Simulation summary

P in a void of the film (site 3, with 4 Ti and 4 Si as neighbours) at a contact of amorphous Ti0.50Si0.50 on Si, sample 17 was studied in a tunnelling model on HSE06 with spin–orbit coupling, where its log10 of the contact resistivity in Ω cm² equals -8.90.
Within HSE06 (VASP, on a learned potential's structure, coarse mesh), a Σ = 7 (123) CSL boundary in molybdenum (second structure) with carbon both inserted in cavity 1 and substituted at the compressed site is found to have a segregation energy per defect of -2.00 eV.